Calculated properties

Formula & Symmetry & Case & Method & Distance between the V-Al neighbours that the load stretches most (at 12.2% shear strain) [Å] & Distance between the V-Al neighbours that the load stretches most (at 13.1% shear strain) [Å] & Distance between the V-Al neighbours that the load stretches most (at 14% shear strain) [Å] \\
\hline
vanadium aluminium carbide & P6$_3$/mmc & Mₙ₊₁AXₙ structure, (0001) plane sheared along [1$\bar{1}$00], remaining stresses relaxed to zero & r2SCAN & 3.092 & 3.150 & 3.228 \\